{"compound": "vacuum-separated ZrO2 (111) slab containing 5 cation planes and constructed from the non-centrosymmetric orthorhombic structure (space group Pca2_1)", "system": "P ∥ c, 5 H2O(ads) per face, 46 Å² cell", "method": "r2SCAN on r2SCAN+rVV10 geometries", "remark": "not checked against measurements; includes the effect of the field from its faces' net charge", "slab energy in excess of the bulk crystal and free H2O at 0 K, divided by the total area of both surfaces [J/m^2]": -0.437, "formation energy relative to monoclinic P21/c bulk and gas-phase H2O at 0 K [meV per cation]": -75.0}
{"compound": "freestanding (101)-oriented nonpolar Pbcn Hf0.5Zr0.5O2 thin film with a thickness of 3 cation layers", "system": "4.9 x 5.7 x 5.2 Å reference cell for hkl, interleaved Hf and Zr planes, uncovered surfaces", "method": "HSE06 on r2SCAN+rVV10 geometries", "remark": "not checked against measurements; the film left that phase as it relaxed, and what it became depends on the search", "surface excess energy per unit area relative to the parent crystal, averaged over both sides [J/m^2]": 1.194, "energy difference E − E_m (m: bulk monoclinic P21/c phase) [meV per cation]": 1100.8, "size of the vacuum-level shift from one face to the other [eV]": 0.00}
{"compound": "vacuum-separated HfO2 (011) slab containing 8 cation planes and constructed from the non-centrosymmetric orthorhombic structure (space group Pca2_1)", "system": "P ∥ c, 3 HCl(ads) per face, 37 Å² cell", "method": "one-shot HSE06 on r2SCAN+rVV10 orbitals and geometries", "remark": "not checked against measurements; includes the effect of the field from its faces' net charge; it may have no barrier to the lower form; only metastable", "slab energy in excess of the bulk crystal and free HCl at 0 K, divided by the total area of both surfaces [J/m^2]": 0.116, "formation energy relative to monoclinic P21/c bulk and gas-phase HCl at 0 K [meV per cation]": 105.5}